Computed values

| Compound | Space group | Case | Functional | Volume per atom [Å³ per atom] |
|---|---|---|---|---|
| Cd₂GeP₄Sn | I-4, #82 | +2.4% biaxial strain in the (100) plane | PBEsol | 24.0 |
| AsBrS | P2₁/m, #11 | - | PET-OMat-S+D3(BJ) (machine-learned potential) | 25.2 |
| CsRb2MgBr5 | Immm | -1.5% biaxial strain in the (100) plane | PBEsol | 35.2 |
| LaMo₅ | P4/mmm, #123 | - | HSE06 | 17.9 |
| WCu2Al | P4mm | - | PBEsol | 13.1 |
| Cs2AuCdI | P4/nmm | at 8 GPa | HSE06 | 31.4 |
| GaAl5SbAs5 | P3m1 | - | HSEsol | 23.4 |
| IrMo₄Rh₃ | I4/mmm, #139 | - | r2SCAN | 14.6 |